Calculated properties

Al-site Pb (Pb_Al) (site 4 of 4) in monoclinic Al4GaAs5 (Cm) (1 in 20) was studied in PBEsol, where its unit-cell edge length a equals 13.37 Å, its unit-cell parameter b equals 4.035 Å, its c-axis length equals 9.877 Å, its doped-site bond distance d_avg, averaged over the 4 nearest neighbours equals 2.742 Å and its change in average atomic volume equals 1.714 %.
Within r2SCAN, Ti-site Nb (Nb_Ti) in trigonal MoTiTa2C2 (P3m1) (1 in 4) is found to have a unit-cell edge length a of 3.084 Å, a c-axis length of 9.708 Å, a doped-site bond distance d_avg, averaged over the 3 nearest neighbours of 2.168 Å and a change in average atomic volume of 0.575 %.
monoclinic WNbTaS6 (Cm) was studied in PBE+D3(BJ), where its unit-cell edge length a equals 15.16 Å, its unit-cell parameter b equals 3.251 Å, its c-axis length equals 7.015 Å, its ρ equals 6.614 g/cc, its average nearest-neighbor distance ⟨d_NN⟩ equals 2.435 Å and its conventional unit cell angle β equals 109.2 deg.
trigonal Hf2SSe2Te (P3m1) was studied in r2SCAN+D3(BJ), where its unit-cell edge length a equals 3.664 Å and its c-axis length equals 13.03 Å.
Within PBE, trigonal LiNaS2 (P3m1) is found to have a unit-cell edge length a of 4.272 Å, a c-axis length of 10.03 Å, a ρ of 1.970 g/cc, an average nearest-neighbor distance ⟨d_NN⟩ of 2.469 Å and an average distance between each S atom and its closest neighbour of 2.174 Å.
Within PBE, HgZn4Se4Te (Imm2) is found to have a unit-cell edge length a of 4.189 Å, a unit-cell parameter b of 4.189 Å, a c-axis length of 29.74 Å, a ρ of 5.763 g/cc, an average nearest-neighbor distance ⟨d_NN⟩ of 2.538 Å and a shortest interatomic distance of 2.499 Å.
Within rev-vdW-DF2, MoWS4 (P-6m2) (under +1.6% of biaxial strain in the (0001) plane) is found to have a unit-cell edge length a of 3.219 Å and a c-axis length of 12.29 Å.
Within PBE, orthorhombic MoW3Ge2Si6 (Imm2) is found to have a unit-cell edge length a of 4.607 Å, a unit-cell parameter b of 4.609 Å and a c-axis length of 15.93 Å.
Within PBEsol, Si-site As (As_Si) (site 1 of 5) in monoclinic Ge3Si5 (Pm) (20% As) is found to have a unit-cell edge length a of 6.861 Å, a unit-cell parameter b of 3.910 Å, a c-axis length of 6.808 Å, a doped-site bond distance d_avg, averaged over the 4 nearest neighbours of 2.476 Å and a change in average atomic volume of 2.098 %.
Sb-site As (As_Sb) (site 1 of 3) in trigonal BiSbTe2 (P3m1) (1 in 9) was studied in PBE+D3(BJ), where its unit-cell edge length a equals 4.279 Å, its c-axis length equals 24.67 Å, its doped-site bond distance d_avg, averaged over the 3 nearest neighbours equals 2.816 Å and its change in average atomic volume equals -0.817 %.
Within PBEsol, trigonal AlGa4InSb6 (P3m1) is found to have a unit-cell edge length a of 4.379 Å and a c-axis length of 21.50 Å.
Within PBE, trigonal Al2Nb3TiC2 (P3m1) is found to have a unit-cell edge length a of 3.094 Å and a c-axis length of 13.94 Å.